Ag2 Bi1 In1 (space group Pm), at 8 GPa; DFT-PBEsol; computed energy band gap: 0.00 eV
HfNbW2C4 (space group Cmmm); optB88-vdW; DOS near E_F (about ±0.2 eV): 0.360 states/eV per atom
antifluorite Li2Te; DFT-PBEsol; a: 6.446 angstrom; ρ: 3.508 g/cm3; average nearest-neighbor distance: 2.791 angstrom; average distance from Li to its 4 nearest neighbors: 2.791 angstrom; vs expt.: a = 6.5 Å (fluorite, X-ray diffraction), density 3.39 g/cm³ (fluorite, X-ray)
Fe1 Ga1 Mn1 Ni1 (space group F-43m); BLYP; enthalpy of formation: -0.10 eV atom⁻¹
KPN2 (space group Fd-3m); PET-OMat-S (machine-learned potential); bulk modulus B: 168 GPa
Al1 Ga1 In1 Sc1 (space group Pmmm); RPA@r2SCAN; enthalpy of formation: -0.39 eV atom⁻¹
In2 Pd1 Pt1 Ti2 (space group P-6m2); DFT-PBEsol; enthalpy of formation: -0.54 eV atom⁻¹
Ba2 Ge1 O6 Zr1 (space group Fm-3m); DFT-r2SCAN (remark: doubtful); lattice thermal conductivity (κ_xx + κ_yy + κ_zz)/3 at 300 K: 9.687 W/m-K; lattice thermal conductivity (κ_xx + κ_yy + κ_zz)/3 at 300 K with one isotope per element: 9.808 W/m-K
Ga1 P1 S1 Si1 (space group P3m1); PBEsol+D3(BJ) (remark: without LO-TO splitting); highest phonon wavenumber at q = 0 (without LO–TO splitting): 496 1/cm
B1 In3 Sb4 (space group I-42m); MACE-MPA-0 (machine-learned potential); enthalpy of formation: 0.07 eV atom⁻¹
C1 Sn7 (space group Pm), under +5.4% shear between [001] and [010]; OFR2; computed energy band gap: 0.00 eV
Ag1 Au2 In1 Ni1 (space group P3m1); DFT-r2SCAN (remark: without LO-TO splitting); highest phonon wavenumber at q = 0 (without LO–TO splitting): 194 1/cm
Ta2O5 (space group Cmmm); DFT-HSE06; computed energy band gap: 3.65 eV; vs expt.: Ta2O5 (phase not stated): band gap 4.0 eV (n-type)
Ca1 Na2 S1 Sn1 Te3 (space group Cm), under biaxial strain of +1% in the (100) plane; B3LYP; computed minimum direct band gap: 2.265 eV
Al1 B1 Cu2 Se4 (space group I-4); DFT-PBEsol; computed minimum direct band gap: 1.379 eV
Al2 K1 Li1 S4 (space group I-4); DFT-r2SCAN; total (electronic + ionic) dielectric constant: 8.6